Relaxed structures from a DFT study of these cases:
- a 2-atom Ni cluster on bare rutile TiO2(110)
- a single Ni adatom on bare rutile TiO2(110)
- a 3-atom Ni cluster on bare rutile TiO2(110)
- a 4-atom Ni cluster on bare rutile TiO2(110)
- a 5-atom Ni cluster on bare rutile TiO2(110)
- a 6-atom Ni cluster on bare rutile TiO2(110)

They can include metastable forms and reference structures, such as a clean host or a free molecule. Learned potentials proposed many of the starting structures, and made any amorphous part.

A slab (H12NiO78Ti36, net moment 1 μB), relaxed in r2SCAN+rVV10 with the first 54 atoms held:
127
Lattice="10.9719 0 0 3.3121 10.4601 0 0 0 28.6" pbc="T T F"
H 0.693 0.504 2
H 3.074 2.247 2
H 5.455 3.991 2
H 7.836 5.734 2
H 10.216 7.477 2
H 12.597 9.221 2
H 6.2 1.511 2.433
O 2.484 1.582 2.391
O 4.865 3.325 2.391
H 8.581 3.255 2.433
H 10.962 4.998 2.433
O 7.245 5.068 2.391
H 2.371 6.741 2.433
O 9.626 6.812 2.391
H 4.751 8.485 2.433
O 12.007 8.555 2.391
H 7.132 10.228 2.433
O 3.415 10.298 2.391
O 6.676 0.872 3.001
O 9.057 2.615 3.001
O 11.438 4.358 3.001
O 2.846 6.102 3.001
O 5.227 7.845 3.001
O 7.608 9.588 3.001
Ti 0 0 4.27
Ti 5.486 0 4.27
O 9.032 0.152 4.27
O 4.321 1.591 4.27
Ti 2.381 1.743 4.27
Ti 7.867 1.743 4.27
O 11.413 1.895 4.27
O 6.701 3.335 4.27
Ti 4.761 3.487 4.27
Ti 10.247 3.487 4.27
O 2.821 3.639 4.27
O 9.082 5.078 4.27
Ti 1.656 5.23 4.27
Ti 7.142 5.23 4.27
O 5.202 5.382 4.27
O 11.463 6.822 4.27
Ti 4.037 6.973 4.27
Ti 9.523 6.973 4.27
O 7.583 7.125 4.27
O 2.871 8.565 4.27
Ti 6.417 8.717 4.27
Ti 11.903 8.717 4.27
O 9.964 8.869 4.27
O 5.252 10.308 4.27
O 6.676 0.872 5.538
O 9.057 2.615 5.538
O 11.438 4.358 5.538
O 2.846 6.102 5.538
O 5.227 7.845 5.538
O 7.608 9.588 5.538
O 2.401 1.729 6.307
O 4.784 3.474 6.307
O 7.162 5.218 6.308
O 9.54 6.962 6.306
O 11.924 8.707 6.307
O 3.332 10.448 6.308
Ti 1.22 0.847 7.467
Ti 3.589 2.606 7.466
O 2.432 4.181 7.541
Ti 5.981 4.334 7.467
Ti 8.339 6.107 7.467
Ti 10.731 7.836 7.466
Ti 13.101 9.594 7.467
O 8.647 0.696 7.563
O 4.738 1.031 7.568
O 11.03 2.445 7.554
O 7.122 2.777 7.575
Ti 11.442 4.341 7.571
O 9.509 4.521 7.566
O 4.804 5.92 7.554
Ti 2.87 6.099 7.571
O 11.881 6.261 7.554
O 7.191 7.664 7.563
O 3.283 7.997 7.566
O 9.575 9.41 7.555
O 5.666 9.746 7.575
Ti 6.688 0.86 7.668
Ti 9.079 2.609 7.698
Ti 5.235 7.829 7.698
Ti 7.625 9.58 7.668
O 2.396 1.738 8.851
O 4.774 3.48 8.851
O 7.156 5.224 8.852
O 9.538 6.969 8.851
O 11.916 8.71 8.851
O 3.326 10.454 8.852
O 6.695 0.858 9.542
O 11.464 4.35 9.536
O 2.856 6.081 9.536
O 7.625 9.573 9.542
O 9.089 2.611 9.557
O 5.231 7.82 9.557
Ti 2.395 1.73 10.638
Ti 4.781 3.478 10.638
Ti 7.159 5.22 10.639
Ti 9.535 6.962 10.638
Ti 11.922 8.71 10.638
Ti 3.329 10.45 10.639
Ti 1.672 5.219 10.713
O 11.464 6.831 10.945
O 9.078 0.1 10.972
O 4.301 1.631 10.988
Ti 7.87 1.722 11.009
O 11.462 1.844 10.98
O 6.689 3.363 10.966
Ti 10.245 3.461 11.048
O 2.854 3.606 10.951
O 9.071 5.109 10.974
O 5.247 5.328 10.98
Ti 4.073 6.976 11.048
O 7.63 7.074 10.972
O 2.857 8.593 10.974
Ti 6.448 8.716 11.008
O 10.018 8.806 10.995
O 5.24 10.337 10.966
Ti 8.815 10.449 11.005
O 6.69 0.86 12.083
O 9.066 2.6 12.101
O 5.25 7.84 12.101
O 7.626 9.579 12.083
O 11.434 4.333 12.153
O 2.882 6.106 12.153
Ni 1.672 5.219 13.166

A slab (H12NiO78Ti36, net moment 0.2 μB), relaxed in PBEsol with the first 54 atoms held:
127
Lattice="10.9719 0 0 3.3121 10.4601 0 0 0 28.6" pbc="T T F"
H 0.693 0.504 2
H 3.074 2.247 2
H 5.455 3.991 2
H 7.836 5.734 2
H 10.216 7.477 2
H 12.597 9.221 2
H 6.2 1.511 2.433
O 2.484 1.582 2.391
O 4.865 3.325 2.391
H 8.581 3.255 2.433
H 10.962 4.998 2.433
O 7.245 5.068 2.391
H 2.371 6.741 2.433
O 9.626 6.812 2.391
H 4.751 8.485 2.433
O 12.007 8.555 2.391
H 7.132 10.228 2.433
O 3.415 10.298 2.391
O 6.676 0.872 3.001
O 9.057 2.615 3.001
O 11.438 4.358 3.001
O 2.846 6.102 3.001
O 5.227 7.845 3.001
O 7.608 9.588 3.001
Ti 0 0 4.27
Ti 5.486 0 4.27
O 9.032 0.152 4.27
O 4.321 1.591 4.27
Ti 2.381 1.743 4.27
Ti 7.867 1.743 4.27
O 11.413 1.895 4.27
O 6.701 3.335 4.27
Ti 4.761 3.487 4.27
Ti 10.247 3.487 4.27
O 2.821 3.639 4.27
O 9.082 5.078 4.27
Ti 1.656 5.23 4.27
Ti 7.142 5.23 4.27
O 5.202 5.382 4.27
O 11.463 6.822 4.27
Ti 4.037 6.973 4.27
Ti 9.523 6.973 4.27
O 7.583 7.125 4.27
O 2.871 8.565 4.27
Ti 6.417 8.717 4.27
Ti 11.903 8.717 4.27
O 9.964 8.869 4.27
O 5.252 10.308 4.27
O 6.676 0.872 5.538
O 9.057 2.615 5.538
O 11.438 4.358 5.538
O 2.846 6.102 5.538
O 5.227 7.845 5.538
O 7.608 9.588 5.538
O 2.397 1.738 6.312
O 4.777 3.481 6.312
O 7.161 5.22 6.313
O 9.546 6.959 6.311
O 11.926 8.702 6.312
O 3.332 10.451 6.313
Ti 1.225 0.845 7.472
Ti 3.581 2.62 7.475
Ti 5.984 4.33 7.472
Ti 8.325 6.129 7.471
Ti 10.729 7.842 7.472
Ti 13.088 9.616 7.471
O 8.644 0.694 7.557
O 4.736 1.035 7.564
O 11.027 2.45 7.565
O 7.116 2.779 7.567
O 2.429 4.185 7.562
Ti 11.433 4.346 7.621
O 9.512 4.521 7.573
O 4.8 5.924 7.564
Ti 2.869 6.109 7.621
O 11.882 6.26 7.573
O 7.194 7.667 7.557
O 3.283 7.995 7.573
O 9.574 9.411 7.553
O 5.667 9.753 7.567
Ti 6.679 0.864 7.693
Ti 9.08 2.62 7.716
Ti 5.225 7.832 7.716
Ti 7.625 9.591 7.693
O 2.396 1.738 8.849
O 4.775 3.48 8.849
O 7.157 5.224 8.847
O 9.535 6.971 8.849
O 11.915 8.714 8.849
O 3.327 10.453 8.847
O 6.684 0.856 9.53
O 9.059 2.599 9.541
O 5.253 7.845 9.541
O 7.631 9.584 9.53
O 11.445 4.342 9.558
O 2.87 6.098 9.557
Ti 2.392 1.735 10.645
Ti 4.778 3.482 10.645
Ti 7.159 5.219 10.642
Ti 9.533 6.966 10.643
Ti 11.919 8.713 10.643
Ti 3.329 10.449 10.642
Ti 1.669 5.224 10.779
O 9.077 0.103 10.97
O 4.298 1.634 10.997
Ti 7.884 1.736 11.025
O 11.461 1.841 10.978
O 6.684 3.365 10.969
O 2.855 3.604 10.96
O 9.065 5.116 10.976
O 5.251 5.328 10.978
O 11.458 6.84 10.952
O 7.628 7.076 10.969
O 2.852 8.601 10.977
Ti 6.431 8.706 11.025
O 10.015 8.81 10.999
O 5.24 10.343 10.969
Ti 8.812 10.454 11.02
Ti 10.268 3.482 11.053
Ti 4.046 6.96 11.052
O 6.688 0.86 12.082
O 9.055 2.595 12.097
O 5.258 7.85 12.097
O 7.626 9.582 12.082
O 11.373 4.293 12.215
O 2.94 6.152 12.214
Ni 1.671 5.221 13.045

A slab (H12NiO78Ti36, net moment 0.3 μB), relaxed in rev-vdW-DF2 with the first 54 atoms held:
127
Lattice="10.9719 0 0 3.3121 10.4601 0 0 0 28.6" pbc="T T F"
H 0.693 0.504 2
H 3.074 2.247 2
H 5.455 3.991 2
H 7.836 5.734 2
H 10.216 7.477 2
H 12.597 9.221 2
H 6.2 1.511 2.433
O 2.484 1.582 2.391
O 4.865 3.325 2.391
H 8.581 3.255 2.433
H 10.962 4.998 2.433
O 7.245 5.068 2.391
H 2.371 6.741 2.433
O 9.626 6.812 2.391
H 4.751 8.485 2.433
O 12.007 8.555 2.391
H 7.132 10.228 2.433
O 3.415 10.298 2.391
O 6.676 0.872 3.001
O 9.057 2.615 3.001
O 11.438 4.358 3.001
O 2.846 6.102 3.001
O 5.227 7.845 3.001
O 7.608 9.588 3.001
Ti 0 0 4.27
Ti 5.486 0 4.27
O 9.032 0.152 4.27
O 4.321 1.591 4.27
Ti 2.381 1.743 4.27
Ti 7.867 1.743 4.27
O 11.413 1.895 4.27
O 6.701 3.335 4.27
Ti 4.761 3.487 4.27
Ti 10.247 3.487 4.27
O 2.821 3.639 4.27
O 9.082 5.078 4.27
Ti 1.656 5.23 4.27
Ti 7.142 5.23 4.27
O 5.202 5.382 4.27
O 11.463 6.822 4.27
Ti 4.037 6.973 4.27
Ti 9.523 6.973 4.27
O 7.583 7.125 4.27
O 2.871 8.565 4.27
Ti 6.417 8.717 4.27
Ti 11.903 8.717 4.27
O 9.964 8.869 4.27
O 5.252 10.308 4.27
O 6.676 0.872 5.538
O 9.057 2.615 5.538
O 11.438 4.358 5.538
O 2.846 6.102 5.538
O 5.227 7.845 5.538
O 7.608 9.588 5.538
O 2.398 1.735 6.32
O 4.78 3.479 6.32
O 7.162 5.219 6.322
O 9.546 6.959 6.32
O 11.926 8.703 6.32
O 3.333 10.449 6.322
Ti 1.217 0.854 7.491
Ti 3.586 2.614 7.493
Ti 5.978 4.341 7.491
Ti 8.338 6.114 7.491
Ti 10.726 7.846 7.492
Ti 13.098 9.6 7.491
O 8.644 0.691 7.58
O 4.737 1.033 7.589
O 11.03 2.445 7.583
O 7.117 2.777 7.595
O 2.432 4.182 7.576
O 9.509 4.521 7.597
O 4.805 5.921 7.582
O 11.882 6.259 7.591
O 7.197 7.666 7.58
O 3.284 7.998 7.597
O 9.576 9.409 7.574
O 5.669 9.751 7.596
Ti 6.683 0.865 7.726
Ti 11.438 4.347 7.65
Ti 2.868 6.105 7.65
Ti 7.622 9.586 7.726
Ti 9.074 2.609 7.753
Ti 5.237 7.835 7.753
O 2.397 1.741 8.882
O 4.773 3.481 8.882
O 7.156 5.225 8.881
O 9.539 6.97 8.882
O 11.916 8.71 8.882
O 3.326 10.455 8.881
O 6.687 0.852 9.578
O 9.065 2.592 9.584
O 11.454 4.342 9.593
O 2.868 6.09 9.592
O 5.257 7.838 9.584
O 7.634 9.579 9.578
Ti 2.396 1.731 10.684
Ti 4.781 3.478 10.684
Ti 7.16 5.219 10.682
Ti 9.537 6.962 10.684
Ti 11.923 8.708 10.684
Ti 3.33 10.45 10.682
Ti 1.673 5.218 10.841
O 9.076 0.101 11.02
O 4.305 1.626 11.037
O 11.463 1.841 11.026
O 6.69 3.359 11.011
O 2.857 3.602 11.014
O 9.069 5.109 11.017
O 5.251 5.327 11.026
O 11.463 6.834 11.006
O 7.63 7.077 11.021
O 2.858 8.595 11.017
O 10.015 8.811 11.045
O 5.245 10.335 11.011
Ti 7.881 1.729 11.085
Ti 10.266 3.476 11.111
Ti 4.054 6.961 11.111
Ti 6.44 8.708 11.085
Ti 8.816 10.449 11.077
O 6.689 0.859 12.158
O 9.057 2.593 12.168
O 5.26 7.847 12.168
O 7.628 9.581 12.158
O 11.379 4.294 12.27
O 2.938 6.147 12.27
Ni 1.672 5.221 13.153

A slab (H12Ni2O78Ti36, net moment 2 μB), relaxed in r2SCAN+rVV10 with the first 54 atoms held:
128
Lattice="10.9719 0 0 3.3121 10.4601 0 0 0 28.6" pbc="T T F"
H 0.693 0.504 2
H 3.074 2.247 2
H 5.455 3.991 2
H 7.836 5.734 2
H 10.216 7.477 2
H 12.597 9.221 2
H 6.2 1.511 2.433
O 2.484 1.582 2.391
O 4.865 3.325 2.391
H 8.581 3.255 2.433
H 10.962 4.998 2.433
O 7.245 5.068 2.391
H 2.371 6.741 2.433
O 9.626 6.812 2.391
H 4.751 8.485 2.433
O 12.007 8.555 2.391
H 7.132 10.228 2.433
O 3.415 10.298 2.391
O 6.676 0.872 3.001
O 9.057 2.615 3.001
O 11.438 4.358 3.001
O 2.846 6.102 3.001
O 5.227 7.845 3.001
O 7.608 9.588 3.001
Ti 0 0 4.27
Ti 5.486 0 4.27
O 9.032 0.152 4.27
O 4.321 1.591 4.27
Ti 2.381 1.743 4.27
Ti 7.867 1.743 4.27
O 11.413 1.895 4.27
O 6.701 3.335 4.27
Ti 4.761 3.487 4.27
Ti 10.247 3.487 4.27
O 2.821 3.639 4.27
O 9.082 5.078 4.27
Ti 1.656 5.23 4.27
Ti 7.142 5.23 4.27
O 5.202 5.382 4.27
O 11.463 6.822 4.27
Ti 4.037 6.973 4.27
Ti 9.523 6.973 4.27
O 7.583 7.125 4.27
O 2.871 8.565 4.27
Ti 6.417 8.717 4.27
Ti 11.903 8.717 4.27
O 9.964 8.869 4.27
O 5.252 10.308 4.27
O 6.676 0.872 5.538
O 9.057 2.615 5.538
O 11.438 4.358 5.538
O 2.846 6.102 5.538
O 5.227 7.845 5.538
O 7.608 9.588 5.538
O 2.402 1.732 6.302
O 4.78 3.475 6.302
O 7.171 5.222 6.296
O 9.56 6.973 6.305
O 11.912 8.689 6.305
O 3.325 10.443 6.296
Ti 1.217 0.798 7.436
Ti 6.028 4.324 7.436
O 4.737 1.034 7.546
O 11.016 2.429 7.538
Ti 3.618 2.567 7.461
O 7.127 2.781 7.546
O 2.438 4.176 7.534
O 4.819 5.932 7.531
Ti 8.428 6.098 7.471
O 7.188 7.673 7.549
Ti 13.059 9.537 7.471
O 5.665 9.741 7.54
O 8.64 0.703 7.553
O 9.509 4.502 7.569
Ti 2.905 6.067 7.628
O 11.894 6.246 7.588
Ti 10.779 7.769 7.599
O 3.299 7.993 7.566
O 9.561 9.426 7.574
Ti 7.653 9.534 7.627
Ti 6.704 0.839 7.668
Ti 9.093 2.596 7.693
Ti 11.486 4.291 7.665
Ti 5.242 7.819 7.674
O 0.038 0.005 8.836
O 2.397 1.737 8.85
O 7.133 5.213 8.836
O 9.525 6.929 8.826
O 11.932 8.743 8.825
O 4.776 3.479 8.85
O 6.676 0.94 9.519
O 11.487 4.254 9.522
O 2.93 6.039 9.51
O 5.25 7.828 9.546
O 7.567 9.61 9.507
O 9.078 2.596 9.556
Ti 0.025 0.02 10.617
Ti 2.389 1.731 10.633
Ti 4.787 3.475 10.634
Ti 7.151 5.186 10.617
O 11.529 6.809 10.657
O 9.934 8.853 10.662
Ti 9.468 6.984 10.753
Ti 11.994 8.681 10.752
Ti 5.42 0.008 10.876
O 9.131 0.139 10.901
O 9.018 5.061 10.889
Ti 1.747 5.188 10.875
O 2.912 8.615 10.947
O 4.315 1.623 10.996
Ti 7.893 1.696 11.022
O 11.478 1.881 11.014
O 6.672 3.321 11.005
Ti 10.249 3.501 11.023
O 2.865 3.578 11.008
O 5.231 5.31 10.997
Ti 4.074 6.951 11.008
O 7.579 7.046 10.96
Ti 6.407 8.705 11.004
O 5.259 10.352 10.988
O 2.796 6.133 12.044
O 7.688 9.533 12.042
O 6.802 0.591 12.074
O 9.072 2.602 12.085
O 11.343 4.612 12.074
O 5.242 7.832 12.089
Ni 11.078 6.671 12.537
Ni 10.387 8.993 12.539

A slab (H12Ni2O78Ti36, net moment 2 μB), relaxed in r2SCAN+rVV10 with the first 54 atoms held:
128
Lattice="10.9719 0 0 3.3121 10.4601 0 0 0 28.6" pbc="T T F"
H 0.693 0.504 2
H 3.074 2.247 2
H 5.455 3.991 2
H 7.836 5.734 2
H 10.216 7.477 2
H 12.597 9.221 2
H 6.2 1.511 2.433
O 2.484 1.582 2.391
O 4.865 3.325 2.391
H 8.581 3.255 2.433
H 10.962 4.998 2.433
O 7.245 5.068 2.391
H 2.371 6.741 2.433
O 9.626 6.812 2.391
H 4.751 8.485 2.433
O 12.007 8.555 2.391
H 7.132 10.228 2.433
O 3.415 10.298 2.391
O 6.676 0.872 3.001
O 9.057 2.615 3.001
O 11.438 4.358 3.001
O 2.846 6.102 3.001
O 5.227 7.845 3.001
O 7.608 9.588 3.001
Ti 0 0 4.27
Ti 5.486 0 4.27
O 9.032 0.152 4.27
O 4.321 1.591 4.27
Ti 2.381 1.743 4.27
Ti 7.867 1.743 4.27
O 11.413 1.895 4.27
O 6.701 3.335 4.27
Ti 4.761 3.487 4.27
Ti 10.247 3.487 4.27
O 2.821 3.639 4.27
O 9.082 5.078 4.27
Ti 1.656 5.23 4.27
Ti 7.142 5.23 4.27
O 5.202 5.382 4.27
O 11.463 6.822 4.27
Ti 4.037 6.973 4.27
Ti 9.523 6.973 4.27
O 7.583 7.125 4.27
O 2.871 8.565 4.27
Ti 6.417 8.717 4.27
Ti 11.903 8.717 4.27
O 9.964 8.869 4.27
O 5.252 10.308 4.27
O 6.676 0.872 5.538
O 9.057 2.615 5.538
O 11.438 4.358 5.538
O 2.846 6.102 5.538
O 5.227 7.845 5.538
O 7.608 9.588 5.538
O 2.407 1.738 6.297
O 4.783 3.478 6.309
O 7.16 5.219 6.302
O 9.549 6.967 6.301
O 11.923 8.704 6.302
O 3.319 10.439 6.295
Ti 1.195 0.823 7.418
Ti 8.392 6.096 7.432
O 11.019 2.44 7.54
Ti 3.6 2.582 7.466
O 2.432 4.179 7.544
Ti 5.993 4.335 7.467
O 4.816 5.926 7.547
Ti 10.786 7.846 7.538
Ti 13.079 9.532 7.529
O 5.673 9.743 7.549
O 8.639 0.704 7.562
O 4.738 1.032 7.554
O 7.122 2.777 7.556
Ti 11.463 4.332 7.647
O 9.504 4.514 7.56
O 11.885 6.248 7.569
O 7.192 7.671 7.551
O 3.299 7.997 7.574
O 9.564 9.418 7.558
Ti 7.629 9.56 7.647
Ti 6.699 0.85 7.678
Ti 9.083 2.592 7.68
Ti 2.876 6.073 7.678
Ti 5.247 7.821 7.68
O 0.043 0.016 8.808
O 2.403 1.743 8.841
O 9.52 6.954 8.833
O 11.911 8.704 8.824
O 4.778 3.482 8.852
O 7.148 5.218 8.852
O 6.675 0.89 9.532
O 9.064 2.612 9.541
O 11.466 4.321 9.524
O 2.89 6.058 9.533
O 5.253 7.816 9.542
O 7.607 9.59 9.523
Ti 0.052 0.016 10.6
Ti 2.4 1.735 10.627
Ti 4.786 3.482 10.642
Ti 7.156 5.219 10.639
Ti 9.524 6.952 10.628
Ti 12 8.766 10.831
O 9.157 0.182 10.878
Ti 1.655 5.145 10.937
O 11.407 6.762 10.895
O 2.959 8.644 10.872
O 9.911 8.804 10.896
Ti 8.74 10.453 10.936
O 4.324 1.631 10.992
Ti 7.88 1.733 11.006
O 11.489 1.875 10.961
O 6.676 3.341 11.002
Ti 10.244 3.467 11.012
O 2.883 3.599 10.999
O 9.042 5.082 10.965
O 5.224 5.326 11.008
Ti 4.053 6.96 11.006
O 7.597 7.056 10.971
Ti 6.42 8.689 11.012
O 5.279 10.357 10.955
O 6.785 0.677 12.098
O 9.066 2.589 12.085
O 11.448 4.353 12.071
O 2.716 6.235 12.098
O 5.225 7.834 12.085
O 7.627 9.571 12.07
Ni 12.062 7.329 12.679
Ni 10.652 9.257 12.681

A slab (H12Ni2O78Ti36, net moment 2 μB), relaxed in r2SCAN+rVV10 with the first 54 atoms held:
128
Lattice="10.9719 0 0 3.3121 10.4601 0 0 0 28.6" pbc="T T F"
H 0.693 0.504 2
H 3.074 2.247 2
H 5.455 3.991 2
H 7.836 5.734 2
H 10.216 7.477 2
H 12.597 9.221 2
H 6.2 1.511 2.433
O 2.484 1.582 2.391
O 4.865 3.325 2.391
H 8.581 3.255 2.433
H 10.962 4.998 2.433
O 7.245 5.068 2.391
H 2.371 6.741 2.433
O 9.626 6.812 2.391
H 4.751 8.485 2.433
O 12.007 8.555 2.391
H 7.132 10.228 2.433
O 3.415 10.298 2.391
O 6.676 0.872 3.001
O 9.057 2.615 3.001
O 11.438 4.358 3.001
O 2.846 6.102 3.001
O 5.227 7.845 3.001
O 7.608 9.588 3.001
Ti 0 0 4.27
Ti 5.486 0 4.27
O 9.032 0.152 4.27
O 4.321 1.591 4.27
Ti 2.381 1.743 4.27
Ti 7.867 1.743 4.27
O 11.413 1.895 4.27
O 6.701 3.335 4.27
Ti 4.761 3.487 4.27
Ti 10.247 3.487 4.27
O 2.821 3.639 4.27
O 9.082 5.078 4.27
Ti 1.656 5.23 4.27
Ti 7.142 5.23 4.27
O 5.202 5.382 4.27
O 11.463 6.822 4.27
Ti 4.037 6.973 4.27
Ti 9.523 6.973 4.27
O 7.583 7.125 4.27
O 2.871 8.565 4.27
Ti 6.417 8.717 4.27
Ti 11.903 8.717 4.27
O 9.964 8.869 4.27
O 5.252 10.308 4.27
O 6.676 0.872 5.538
O 9.057 2.615 5.538
O 11.438 4.358 5.538
O 2.846 6.102 5.538
O 5.227 7.845 5.538
O 7.608 9.588 5.538
O 2.388 1.723 6.295
O 4.788 3.481 6.297
O 7.164 5.221 6.309
O 9.541 6.962 6.302
O 11.929 8.711 6.301
O 3.331 10.448 6.302
Ti 3.567 2.58 7.419
Ti 10.763 7.854 7.432
Ti 1.166 0.829 7.527
O 2.428 4.184 7.54
Ti 5.968 4.343 7.466
O 4.814 5.922 7.543
Ti 8.363 6.094 7.467
O 7.196 7.669 7.547
Ti 13.156 9.603 7.54
O 8.631 0.701 7.559
Ti 6.693 0.856 7.647
O 4.74 1.026 7.55
O 11.019 2.447 7.563
O 7.119 2.775 7.555
O 9.502 4.52 7.558
Ti 2.86 6.086 7.648
O 11.884 6.258 7.562
O 3.293 7.992 7.57
O 9.573 9.415 7.55
O 5.679 9.74 7.574
Ti 9.069 2.607 7.678
Ti 11.456 4.344 7.68
Ti 5.249 7.828 7.678
Ti 7.621 9.576 7.679
O 2.423 1.758 8.808
O 4.783 3.487 8.842
O 11.9 8.698 8.833
O 3.32 10.448 8.824
O 7.159 5.226 8.853
O 9.529 6.961 8.853
O 6.673 0.875 9.524
O 9.054 2.637 9.533
O 11.443 4.356 9.543
O 2.875 6.063 9.524
O 5.271 7.801 9.532
O 7.631 9.562 9.542
Ti 2.434 1.758 10.6
Ti 4.78 3.479 10.628
Ti 7.166 5.227 10.643
Ti 9.537 6.962 10.639
Ti 11.907 8.694 10.629
Ti 0.094 0.053 10.83
O 8.979 0.089 10.889
Ti 7.809 1.739 10.936
O 11.537 1.926 10.88
Ti 4.036 6.891 10.937
O 2.818 8.506 10.886
O 5.338 10.387 10.873
O 4.346 1.641 10.957
O 6.704 3.376 10.993
Ti 10.262 3.479 11.006
O 2.898 3.619 10.962
O 9.056 5.086 11.005
Ti 1.654 5.21 11.012
O 5.263 5.343 10.999
O 11.423 6.826 10.964
O 7.604 7.07 11.008
Ti 6.436 8.705 11.005
O 9.978 8.799 10.97
Ti 8.803 10.433 11.012
O 6.696 0.855 12.07
O 9.166 2.421 12.098
O 11.447 4.334 12.086
O 2.856 6.099 12.07
O 5.096 7.98 12.096
O 7.606 9.578 12.085
Ni 9.712 0.537 12.677
Ni 3.466 9.071 12.675

A slab (H12Ni2O78Ti36, net moment 2.5 μB), relaxed in r2SCAN+rVV10 with the first 54 atoms held:
128
Lattice="10.9719 0 0 3.3121 10.4601 0 0 0 28.6" pbc="T T F"
H 0.693 0.504 2
H 3.074 2.247 2
H 5.455 3.991 2
H 7.836 5.734 2
H 10.216 7.477 2
H 12.597 9.221 2
H 6.2 1.511 2.433
O 2.484 1.582 2.391
O 4.865 3.325 2.391
H 8.581 3.255 2.433
H 10.962 4.998 2.433
O 7.245 5.068 2.391
H 2.371 6.741 2.433
O 9.626 6.812 2.391
H 4.751 8.485 2.433
O 12.007 8.555 2.391
H 7.132 10.228 2.433
O 3.415 10.298 2.391
O 6.676 0.872 3.001
O 9.057 2.615 3.001
O 11.438 4.358 3.001
O 2.846 6.102 3.001
O 5.227 7.845 3.001
O 7.608 9.588 3.001
Ti 0 0 4.27
Ti 5.486 0 4.27
O 9.032 0.152 4.27
O 4.321 1.591 4.27
Ti 2.381 1.743 4.27
Ti 7.867 1.743 4.27
O 11.413 1.895 4.27
O 6.701 3.335 4.27
Ti 4.761 3.487 4.27
Ti 10.247 3.487 4.27
O 2.821 3.639 4.27
O 9.082 5.078 4.27
Ti 1.656 5.23 4.27
Ti 7.142 5.23 4.27
O 5.202 5.382 4.27
O 11.463 6.822 4.27
Ti 4.037 6.973 4.27
Ti 9.523 6.973 4.27
O 7.583 7.125 4.27
O 2.871 8.565 4.27
Ti 6.417 8.717 4.27
Ti 11.903 8.717 4.27
O 9.964 8.869 4.27
O 5.252 10.308 4.27
O 6.676 0.872 5.538
O 9.057 2.615 5.538
O 11.438 4.358 5.538
O 2.846 6.102 5.538
O 5.227 7.845 5.538
O 7.608 9.588 5.538
O 2.413 1.715 6.306
O 4.794 3.458 6.309
O 7.174 5.2 6.309
O 9.555 6.945 6.307
O 11.935 8.697 6.306
O 3.336 10.433 6.305
O 8.644 0.692 7.538
Ti 1.191 0.857 7.46
O 11.035 2.443 7.544
Ti 3.601 2.577 7.461
O 2.438 4.171 7.519
Ti 5.983 4.332 7.469
O 4.824 5.91 7.521
Ti 8.378 6.073 7.458
O 7.2 7.658 7.522
Ti 10.739 7.857 7.469
O 9.566 9.402 7.545
Ti 13.124 9.556 7.503
O 4.742 1.02 7.595
O 7.128 2.763 7.587
O 9.51 4.511 7.595
Ti 2.859 6.06 7.561
O 11.896 6.259 7.584
Ti 5.272 7.822 7.567
O 3.298 7.993 7.591
O 5.666 9.732 7.585
Ti 6.707 0.847 7.669
Ti 9.084 2.582 7.669
Ti 11.463 4.344 7.699
Ti 7.621 9.566 7.702
O 10.966 0.054 8.835
O 11.868 8.745 8.838
O 2.395 1.757 8.854
O 4.781 3.472 8.859
O 7.161 5.214 8.859
O 9.515 6.973 8.854
O 2.908 5.965 9.506
O 5.348 7.753 9.512
O 6.731 0.818 9.554
O 9.104 2.554 9.554
O 11.511 4.322 9.568
O 7.632 9.518 9.568
O 2.919 8.511 10.55
Ti 2.402 1.749 10.636
Ti 4.808 3.419 10.642
Ti 7.199 5.17 10.641
Ti 4.121 6.852 10.646
Ti 9.512 6.961 10.638
Ti 3.419 10.372 10.641
Ti 11.965 8.581 10.654
O 11.444 6.787 10.918
O 5.293 10.319 10.919
O 4.331 1.584 10.957
Ti 7.89 1.705 11.002
O 11.493 1.818 10.985
O 6.712 3.325 10.995
Ti 10.281 3.424 11.018
O 2.911 3.585 11.04
O 9.091 5.071 10.956
Ti 1.684 5.181 11.045
O 5.266 5.3 10.974
O 7.611 7.029 11.04
O 10.021 8.773 10.984
Ti 8.841 10.404 11.018
O 9.133 0.028 11.121
Ti 6.44 8.673 11.05
O 6.726 0.808 12.092
O 9.103 2.554 12.092
O 11.482 4.329 12.103
O 2.857 6.277 12.057
O 5.058 7.897 12.065
O 7.625 9.539 12.102
Ni 12.912 9.788 12.837
Ni 3.329 7.931 13.007
